{"formula": "otherwise hydrogen-terminated Si(001) 2x1 surface with rebonded SB-type steps", "case": "reaction SiH2Cl2(g) → SiH2Cl* + Cl* (dissociative adsorption) at two neighbouring rebonded atoms at a step's foot (bare Ge and bare Ge), surface supercell of 4.73 nm²", "xc": "HSE06-D3(BJ)//r²SCAN+rVV10", "remark": "r2SCAN+rVV10 missed its lab check on barriers", "activation energy from the adsorbed state [eV]": 0.17, "transition state energy with respect to the isolated reactants [eV]": -0.43, "activation energy for the back reaction [eV]": 1.67}